Simulation summary

Crystal; Space group; Case; Functional; Remark; Formation energy [eV/atom]; experimental value
Ga2SnTe; I-42d; -; r²SCAN-L; -; -0.18; -
Hf3Cr2N5; I4/mmm; -; GGA-PBEsol; -; -1.32; -
Mo5W3; Pmm2; -; HSE06; -; 0.00; -
Ca2CuNiSi4; Imm2; -; PET-OMat-S (machine-learned potential); -; -0.42; -
BaFe2P4Rh2Sr; C222; -; MS1; -; -0.81; -
Cd5HgTe6; C2; -; r²SCAN; -; -0.50; -
O3PbZr; R-3; -; TM; doubtful: it includes the strain energy of another functional's geometry; -2.52; -
Ag2PdSc3; P4/mmm; -; HSE06; doubtful: it includes the strain energy of another functional's geometry; -0.54; -
MgY5Sc4; P4/mmm; -; HSE06; doubtful: it includes the strain energy of another functional's geometry; 0.07; -
CoH6KRb2; Fm-3m; -; PET-OMat-S+D3(BJ) (machine-learned potential); -; -0.28; -
AlYZn; P-62m; -; GGA-PBEsol; -; -0.48; -
Mg2STe; R3m; -; PBEsol+SOC; doubtful: it includes the strain energy of another functional's geometry; -1.06; -
GeS2; P21/c; -; HSE06+D3(BJ); doubtful: it includes the strain energy of another functional's geometry; -0.48; GeS2 (phase not stated): formation enthalpy = -125.4 kJ/mol, or -0.4332 eV/atom (298 K)
BaGaPd2Sb; P4/nmm; -; PET-OMAD-S (machine-learned potential); -; -0.75; -
Ba2ThAg2Se5; C2/m; -; HSE06; -; -1.62; -
RhZr; Cmcm; -; RPA@r²SCAN; -; -0.82; -
Cu3AuAg6; C2; -; GGA-PBEsol; -; 0.06; -
HfSe6TaTi; Cm; freestanding sheet, 1 monolayer; LDA; doubtful: it includes the strain energy of another functional's geometry; -1.01; -
Ag3Au2Y3; P-62m; -; GGA-PBEsol; -; -0.56; -
Ce3S8Sn; Pm-3m; -; LDA; doubtful: it includes the strain energy of another functional's geometry; -1.40; -
Ge3MoZr4; I4/mcm; -; r²SCAN+rVV10; -; -0.79; -
S4Se2Sn2Ta; C2/m; -; HSE06+D3(BJ); doubtful: it includes the strain energy of another functional's geometry; -0.68; -
Mg2Cd3Se2Te3; Imm2; -; SCAN+rVV10; doubtful: it includes the strain energy of another functional's geometry; -0.75; -
GeMg6O8; Fm-3m; -; LDA; doubtful: it includes the strain energy of another functional's geometry; -2.87; -